{"compound": "the reaction Ru(PhEt)(chd)* → Ru(chd)* + PhEt* on Ru(10-15) precovered with 5.9 CO per nm²", "system": "1.69 nm² cell, PhEt: ethylbenzene, chd: 1,3-cyclohexadiene", "method": "harmonic transition-state theory on r2SCAN+rVV10//rev-vdW-DF2", "remark": "the same calculation in rev-vdW-DF2 missed its lab check on clean surfaces' barriers; may be too fast, as any rise to the separated fragments isn't counted", "log10 of the probability of reaction per impinging gas molecule at 300 °C, provided the layer does not block it": 0.0}
{"compound": "reaction MoH2Cp2* → MoH2(cyclo[CCHCHCHCH])(Cp)* + H* on Mo(321) precovered with 1.8 (Cp) per nm²", "system": "1.67 nm² cell", "method": "harmonic transition-state theory on optB88-vdW//rev-vdW-DF2", "remark": "the same calculation in rev-vdW-DF2 missed its lab check on clean surfaces' barriers; any barrier to entering the layer is left out; may be too fast, as any rise to the separated fragments isn't counted", "log10 of the probability of reaction per impinging gas molecule at 300 °C, provided the layer does not block it": 0.0}
{"compound": "reaction Rh(acac)(cod)* → Rh(cod)* + acac* on Rh(111) precovered with 23.5 B per nm²", "system": "1.57 nm² cell, acac: acetylacetonate, cod: 1,5-cyclooctadiene", "method": "harmonic transition-state theory on RPBE//rev-vdW-DF2", "remark": "the layer has a lower arrangement that the search missed; the barrier may be far too high, as the path may not begin at the reactant's lowest pose; the saddle has no imaginary mode on a rigid slab; the surface itself rearranges; the search may have missed a lower arrangement of the layer; DFT didn't follow the whole path; the saddle is mainly another motion than the bond's breaking; may be too fast, as any rise to the separated fragments isn't counted", "reactive sticking coefficient at 300 °C (log10)": -9.2}